Calculated properties

## RhAg2 intermetallic (I4/mmm, No. 139)
PET-OMat-S (machine-learned potential) results
remark: without LO-TO splitting
ω_max(Γ): 176 cm^-1

## La2TaNb3Rh4 intermetallic (C222, No. 21)
PET-OMat-S (machine-learned potential) results
remark: without LO-TO splitting
ω_max(Γ): 249 cm^-1

## Ni2Al intermetallic (Fd-3m, No. 227), on the lattice of Ni2In
r²SCAN results
⟨dNN⟩: 2.572 Å
average Al-site bond length (16 nearest neighbors): 2.884 Å

## cubic BaPbO3 (Pm-3m, No. 221)
r²SCAN results
Γ-point frequency of the computational cell's topmost phonon branch: 666.3 cm^-1

## CsNdO2 (R-3m), at 8 GPa
GGA-PBEsol results
lowest optical phonon frequency at Γ (imaginary shown as negative): 60.24 cm^-1

## InGaY4P6 (indium gallium yttrium phosphide) (Cm, No. 8)
MACE-MPA-0 (machine-learned potential) results
remark: without LO-TO splitting
ω_max(Γ): 323 cm^-1

## K5NaO2Po (P4/mmm, No. 123)
optB88-vdW results
electron band mass: 0.33 m₀

## AlPSeS2 (C2/m)
HSE06+D3(BJ) results
cell volume per atom: 22 Å³/atom